DFT results

RuLaBN [P4/nmm], (110)-oriented surface, top layer half a plane of LaBN, then Ru
functional: r2SCAN
azimuthally averaged tensile surface stress: 2.3 N/m

AlGeTe<sub>3</sub> [P-31m], (10-11)-oriented surface, top layer Te, then Ge
functional: r2SCAN+rVV10
azimuthally averaged tensile surface stress: 0.1 N/m

HfGeS [P4/nmm], (100) surface, ending in HfGeS over HfGeS
functional: r2SCAN
azimuthally averaged tensile surface stress: 1.1 N/m

ZrHfN<sub>2</sub> [R-3m], (10-11)-oriented surface, top layer half a plane of Hf, then N
functional: r2SCAN
azimuthally averaged tensile surface stress: 0.6 N/m

SrB2S4 [P21/c], (010) surface, ending in S over B
functional: r2SCAN
azimuthally averaged tensile surface stress: 0.5 N/m

Cu3AsS4 [Pmn21], (010) surface, ending in CuAsS2 over Cu2S2
functional: r2SCAN
azimuthally averaged tensile surface stress: 1.3 N/m

Cd2ZnSe3 [Imm2], (100) surface, ending in Cd2ZnSe3 over Cd2ZnSe3
functional: r2SCAN+rVV10
azimuthally averaged tensile surface stress: 0.3 N/m

LaBa<sub>3</sub>B<sub>24</sub> [P4/mmm], (001)-oriented surface, top layer half a plane of Ba, then B, 4 B, B, Ba, B, 4 B, B and La
functional: r2SCAN
azimuthally averaged tensile surface stress: 0.9 N/m

GaAu [Pnma], (011)-oriented surface, top layer Ga, then Au
functional: r2SCAN
azimuthally averaged tensile surface stress: 0.3 N/m

Hf<sub>2</sub>CN<sub>4</sub> [P-3m1], (01-11)-oriented surface, top layer N, then N and Hf<sub>2</sub>C
functional: r2SCAN
azimuthally averaged tensile surface stress: 3.1 N/m

Y6MgIn5 [Cmmm], (100) surface, ending in Y6MgIn5 over Y6MgIn5
functional: r2SCAN
azimuthally averaged tensile surface stress: 1.2 N/m

AgBa<sub>2</sub>Si<sub>3</sub> [Fddd], (010)-oriented surface, top layer Ag (out of AgSi<sub>2</sub>), then Si, 2 Si (out of AgSi<sub>2</sub>), 4 Ba, AgSi<sub>2</sub>, Si, Si, AgSi<sub>2</sub> and 4 Ba
functional: r2SCAN
azimuthally averaged tensile surface stress: 0.3 N/m

DyP [Fm-3m], (100) surface, ending in DyP over DyP
functional: r2SCAN
azimuthally averaged tensile surface stress: 1.4 N/m

AIS [R-3m], (10-11)-oriented surface, top layer half a plane of Ag, then S
functional: r2SCAN
azimuthally averaged tensile surface stress: -0.3 N/m

SnRuPr [Pnma], (100)-oriented surface, top layer Pr, then Ru
functional: r2SCAN
azimuthally averaged tensile surface stress: 1.8 N/m

Co2ZnGe [Fm-3m], (110) surface, ending in Co2ZnGe over Co2ZnGe
functional: r2SCAN
azimuthally averaged tensile surface stress: 3.1 N/m

TaNbGaC [P63mc], (10-10) surface, ending in Ga (out of TaNbGa) over TaNb (out of TaNbGa) and 2 C
functional: r2SCAN
azimuthally averaged tensile surface stress: 1.8 N/m

NbCoBa<sub>4</sub>O<sub>8</sub> [Cmmm], (111)-oriented surface, top layer O, then 2 Ba
functional: r2SCAN+U
azimuthally averaged tensile surface stress: 0.6 N/m

Cu<sub>13</sub>Ge<sub>3</sub>MoS<sub>16</sub> [P-43n], (110)-oriented surface, top layer half a plane of Cu<sub>3</sub>GeS<sub>4</sub>, then Cu<sub>3</sub>GeS<sub>4</sub> and Cu<sub>4</sub>MoS<sub>4</sub>
functional: r2SCAN
azimuthally averaged tensile surface stress: 0.0 N/m

Ga<sub>4</sub>CoSr [Pmma], (100)-oriented surface, top layer half a plane of Ga, then Ga and SrCoGa
functional: r2SCAN
azimuthally averaged tensile surface stress: -0.5 N/m

rock-salt holmium monoselenide, (110)-oriented surface, top layer half a plane of HoSe, then HoSe
functional: r2SCAN
azimuthally averaged tensile surface stress: 1.1 N/m

zinc metagermanate ilmenite, (0001)-oriented surface, top layer Zn, then 3 O
functional: r2SCAN
azimuthally averaged tensile surface stress: -1.4 N/m

InBiO<sub>2</sub> [P6<sub>3</sub>/mmc], (10-11)-oriented surface, top layer half a plane of In, then O
functional: r2SCAN
azimuthally averaged tensile surface stress: 1.2 N/m

V<sub>6</sub>Fe<sub>4</sub>Mn<sub>3</sub>O<sub>24</sub> [P-1], (010)-oriented surface, top layer O (out of FeO<sub>3</sub>), then FeO<sub>2</sub> (out of FeO<sub>3</sub>) and V
functional: r2SCAN+U
azimuthally averaged tensile surface stress: 1.7 N/m